Ca2ScMoO6 (P21/c, #14) by r²SCAN+U and HSE06 → frequency of the most intense IR-active phonon 235 cm⁻¹, IR intensity of the most intense mode 1400 km/mol, ΣI_IR 13663 km/mol, largest ωLO among the polar modes 777 cm⁻¹
AgZnPO4 (P21/c, #14) by r2SCAN → frequency of the most intense IR-active phonon 1001 cm⁻¹, IR intensity of the most intense mode 853 km/mol, ΣI_IR 3826 km/mol, largest ωLO among the polar modes 1108 cm⁻¹
CsMo3Br3Cl4 (P-31c, #163) by r²SCAN+U+rVV10 and r²SCAN+U → frequency of the most intense IR-active phonon 305 cm⁻¹, IR intensity of the most intense mode 239 km/mol, ΣI_IR 660 km/mol, largest ωLO among the polar modes 363 cm⁻¹
matlockite-type PbIF by r²SCAN+rVV10 and r²SCAN → frequency of the most intense IR-active phonon 151 cm⁻¹, IR intensity of the most intense mode 369 km/mol, ΣI_IR 955 km/mol, largest ωLO among the polar modes 334 cm⁻¹
Al2(CN2)3 (R-3c, #167) by r2SCAN → frequency of the most intense IR-active phonon 2174 cm⁻¹, IR intensity of the most intense mode 6719 km/mol, ΣI_IR 13279 km/mol, largest ωLO among the polar modes 2310 cm⁻¹
CuV2F12 (P-1) by r²SCAN+rVV10 and HSE06 → frequency of the most intense IR-active phonon 717 cm⁻¹, IR intensity of the most intense mode 1133 km/mol, ΣI_IR 6353 km/mol, largest ωLO among the polar modes 830 cm⁻¹
orthorhombic As2O5 by r2SCAN → frequency of the most intense IR-active phonon 789 cm⁻¹, IR intensity of the most intense mode 847 km/mol, ΣI_IR 5357 km/mol, largest ωLO among the polar modes 968 cm⁻¹
SrCa3S4 (Cmmm, #65) by r2SCAN → frequency of the most intense IR-active phonon 204 cm⁻¹, IR intensity of the most intense mode 907 km/mol, ΣI_IR 3373 km/mol, largest ωLO among the polar modes 336 cm⁻¹